First-principles data

At the r2SCAN meta-GGA level, YHf₃N₄ [No. 194] shows a surface energy γ of the lowest-energy face in its most stable termination of 2.15 J/m2 and a work function ϕ of the energetically favoured termination of the easiest-to-form crystal face of 3.61 eV.
According to DFT (PBEsol), TiTa₁₁WSi₃B₁₄ [No. 59] (element: Si) has a surface energy γ of the lowest-energy face in its most stable termination of 2.68 J/m2, a work function ϕ of the energetically favoured termination of the easiest-to-form crystal face of 4.95 eV and a silicon share of the lowest-energy facet viewed down the surface normal of 88 %.
According to r2SCAN+rVV10, BaLa₉As₈SeS [No. 160] has a surface energy γ of the lowest-energy face in its most stable termination of 1.32 J/m2.
At the r2SCAN meta-GGA level, Ba₂La₅As₃S₄ [No. 139] shows a surface energy γ of the lowest-energy face in its most stable termination of 0.34 J/m2 and a work function ϕ of the energetically favoured termination of the easiest-to-form crystal face of 1.21 eV.